ordered Ga0.5In0.5ScO3 (R3, No. 146) / DFT (PBEsol) / E_form -2.68 eV atom⁻¹
ordered Ta0.5Nb0.5As0.5P0.5 (Imm2, No. 44) / DFT (PBE) (remark: doubtful: it includes the strain energy of another functional's geometry) / E_form -0.79 eV atom⁻¹
beta-gallium(II) sulfide, 2D form, number of layers: 1 / PBE+D3(BJ) / E_form -0.67 eV atom⁻¹
Ru3Cu4Al3 (Pm) / DFT (PBEsol) / E_form -0.16 eV atom⁻¹
ordered CdSe0.4Te0.6 (Cm, No. 8) / DFT-LDA (remark: doubtful: it includes the strain energy of another functional's geometry) / E_form -0.40 eV atom⁻¹
ordered Al0.5In1.5S3 (R3, No. 146) / DFT (PBEsol) / E_form -0.71 eV atom⁻¹
BiSbSTe2 (R3m) / optB88-vdW (remark: doubtful: it includes the strain energy of another functional's geometry) / E_form -0.20 eV atom⁻¹
CdNi2O4 (I41/amd) / DFT (PBE) / E_form -0.85 eV atom⁻¹
lithium thiogermanate (Li4GeS4) (Cmcm, No. 63) / vdW-DF / E_form -1.21 eV atom⁻¹
orthorhombic barium chloride (Pnma, No. 62) / PET-OMat-S+D3(BJ) (machine-learned potential) / E_form -2.88 eV atom⁻¹ [measured: formation enthalpy -858.6 kJ/mol (α, 298.15 K, solution calorimetry)]
WTe2 (Pmn21) / PET-OMAD-S (machine-learned potential) (remark: doubtful: it includes the strain energy of another functional's geometry) / E_form -0.07 eV atom⁻¹ [measured: formation enthalpy -38 kJ/mol (single crystal, 298.15 K, fluorine combustion calorimetry)]
CuPt-ordered In0.5Ga0.5As (R3m, No. 160) / TPSS (remark: doubtful: it includes the strain energy of another functional's geometry) / E_form -0.24 eV atom⁻¹
HfGe2SiO8 (Pm, No. 6) / MACE-MPA-0 (machine-learned potential) / E_form -2.44 eV atom⁻¹
L11 PtCu (R-3m) / DFT (PBE) / E_form -0.16 eV atom⁻¹
Zr2O2STe (P21, No. 4) / r2SCAN meta-GGA (remark: doubtful: it includes the strain energy of another functional's geometry) / E_form -2.47 eV atom⁻¹
LiScS2 (R-3m) / PET-OMat-S+D3(BJ) (machine-learned potential) / E_form -1.94 eV atom⁻¹
In3Ga3S2Se4 (Cm, No. 8), 2D form, number of layers: 1 / PET-OMat-S (machine-learned potential) (remark: doubtful: it includes the strain energy of another functional's geometry) / E_form -0.54 eV atom⁻¹
TiMoN (I41md, No. 109) / DFT (PBEsol) / E_form -0.98 eV atom⁻¹
PdNiSi (P3m1, No. 156) / DFT (PBEsol) / E_form -0.54 eV atom⁻¹
Mg4SnSiGe2O12 (P1) / PBEsol+D3(BJ) (remark: doubtful: it includes the strain energy of another functional's geometry) / E_form -2.23 eV atom⁻¹
lithium sodium carbonate (NaLiCO3) (C2/m, No. 12) / DFT (PBE) / E_form -1.75 eV atom⁻¹
NaLi5ZnGa2 (Cm, No. 8) / AM05 (remark: doubtful: it includes the strain energy of another functional's geometry) / E_form -0.08 eV atom⁻¹
HfCoNiSi2 (I-4m2, No. 119) / PET-OMat-S (machine-learned potential) / E_form -0.73 eV atom⁻¹
InBP2 (R3m, No. 160) / PET-OMat-S (machine-learned potential) / E_form 0.14 eV atom⁻¹
epsilon-indium monoselenide, 2D form, number of layers: 1 / DFT-LDA (remark: doubtful: it includes the strain energy of another functional's geometry) / E_form -0.43 eV atom⁻¹
Zn5SSe2Te2 (Cm) / DFT-LDA (remark: doubtful: it includes the strain energy of another functional's geometry) / E_form -0.54 eV atom⁻¹
Pd3Pt3Ga2 (Fmmm, No. 69) / DFT (PBE) / E_form -0.44 eV atom⁻¹
BeZnTa6Ga2 (Amm2, No. 38) / PET-OMat-S (machine-learned potential) / E_form -0.16 eV atom⁻¹
SrLiAl (P63/mmc, No. 194) / SevenNet-l3i5 (machine-learned potential) / E_form -0.06 eV atom⁻¹
ordered MgS0.75Te0.25 (Amm2, No. 38) / DFT-LDA / E_form -1.23 eV atom⁻¹
MnFe5 (P-3m1, No. 164) / DFT (PBEsol) / E_form 0.04 eV atom⁻¹
Pt4Bi7Sb (R3) / r2SCAN meta-GGA / E_form -0.29 eV atom⁻¹